First-principles data

## Al4N3P in Cm, no. 8, +1.5% [010]/[100] shear strain
PBEsol results
lowest optical phonon at the zone centre (negative if imaginary): 140.6 cm⁻¹